Calculated properties

Crystal, Functional, Elastic-constant Debye temperature T_D [K], measured
face-centered cubic gold, DFT-LDA, 164.2, Debye temperature 165 K (fcc)